{"compound": "SnSiGe₂", "space_group": "R3m", "system": "neutral V_Si, 28-atom supercell", "method": "PBEsol", "mean outward shift of the defect site's first shell of neighbours [Å]": -0.526, "largest shift of a host atom [Å]": 1.945}
{"compound": "Mn₂SbBi", "space_group": "P-6m2", "system": "(11-20) facet, 4.2 Å thick film", "method": "PW91", "remark": "doubtful: it includes the strain energy of another functional's geometry", "surface energy [J/m²]": 0.64}